DFT results

Crystal & Symmetry & Case & Method & Remark & Result \\
\hline
IrBiS & P213 & -3.6% uniaxial strain along [001] & DD-r2SCANH & - & calculated direct gap E$_g$,dir 1.514 eV \\
monoclinic AsBaSb & P2$_1$/m, #11 & under uniaxial strain of +1% in the [001] direction, other dimensions fixed & MACE-MPA-0 (machine-learned potential) & - & strain energy E$_s$ 0.579 meV atom⁻¹; uniaxial stress (tension positive) 0.557 GPa \\
tetragonal IO$_4$Sb$_2$Yb & P4/mmm, #123 & - & PBEsol & - & bulk elastic modulus 77 GPa \\
tetragonal Mo$_2$Nb$_5$TaW$_4$ & I4mm, #107 & - & PET-OMat-S (machine-learned potential) & - & enthalpy of formation -0.06 eV atom⁻¹ \\
D022 Al$_3$V & - & - & MVS & - & average DOS within approximately ±0.2 eV of the Fermi level 0.232 states/eV per atom; average band velocity magnitude at E$_F$ 2.239 10⁵ m/s \\
monoclinic Cl$_5$GaNa$_4$ & C2/m, #12 & +2% equibiaxial strain in (001) & PBEsol & - & mean atomic volume 23.4 Å3/atom \\
NaSrLaBr6 & P3 & - & G0W0+BSE & doubtful & E$_b$ (lowest direct exciton) 0.962 eV; E$_X$ (lowest bright state) 5.750 eV; n(589 nm) with excitonic effects 1.930 \\
monoclinic H$_8$SnSr$_2$ & C2/m, #12 & +2% equibiaxial strain in (001) & HSE06 & - & mean atomic volume 15.2 Å3/atom \\
Cd2Zn6S5Te3 & P3m1 & - & PET-MAD-S 1.6 (machine-learned potential) & - & lowest optical phonon frequency at Γ (imaginary shown as negative) 20.80 cm⁻¹ \\
hexagonal N & P6$_3$/mmc, #194 & - & rev-vdW-DF2 & doubtful: two programs disagree under rev-vdW-DF2 & mean atomic volume 21.9 Å3/atom \\
rhombohedral N$_5$NbZr$_4$ & R-3m, #166 & - & PBEsol & - & mean atomic volume 11.5 Å3/atom \\
RuRhNi2Cu8 & I4/mmm & - & HSE06 & - & calculated electronic band gap 0.00 eV \\